Formula, System, Theory, Remark, Result
OH-terminated amorphous InGaZnO4 (6.9 OH nm⁻²), "surface O atom (bonded to H and Ga, and to Ti of the adsorbate; 0.9 Å below the adsorbate-free surface's top heavy atom) beside intact adsorbed Ti(NMe2)4, adsorbed at an areal density of 0.86/nm²", PBEsol ΔSCF on r2SCAN+rVV10 geometries, "its lab check passed, but had no case like this; one small patch, and a learned potential made the glass; the surface is metastable, as it has a lower form", "O 1s binding energy (referenced to the vacuum level of the adsorbate-free surface, calibrated to one measured line) 536.04 eV; O 1s binding energy shift relative to the substrate peak 1.39 eV"
(101) surface of α-cristobalite SiO2 with a single-silanol density of 4.9 nm⁻², "O atom (in Cl3HHfInO2; bonded to H and In; accepting an H bond from O) of the adsorbed product of the step In-O-H* + HfCl4 → In-O-HfCl3* + HCl (earlier: InMe3 binds at O-H and loses Me as CH4, then H2O replaces the grafted group's Me with OH, releasing CH4 (twice)), adsorbed at an areal density of 0.61/nm²", PBEsol ΔSCF on r2SCAN+rVV10 geometries, not checked against measurements; the product may have lower forms, E_B(O 1s) − E_B(O 1s of O bonded to 2 H in gas-phase H2O) -2.11 eV